According to r²SCAN+D3(BJ), α-BiI (+2.4% [010]/[100] shear strain) has an energy difference ΔE with respect to the unstrained lattice of 1.006 meV/atom and a τ_shear of 0.330 GPa.

At the DFT (r2SCAN) level, TaGeSi (Fdd2) shows a formation energy of -0.26 eV/atom.

According to DFT (PBEsol), monoclinic B12GeC2 (No. 8) (uniaxial strain ε = +1.2% along [001]) has an a-axis lattice constant of 8.904 angstrom, a unit cell dimension b of 5.689 angstrom, a unit-cell edge length c of 5.644 angstrom, a crystal density of 3.106 g/cm^3, a nearest-neighbor distance averaged over all atoms of 1.660 angstrom and a shortest Ge–neighbor distance in the first coordination shell of 1.995 angstrom.

According to PBE+D3(BJ), Cd2PI (R3m) has a volume per atom of 31.1 Å3/atom.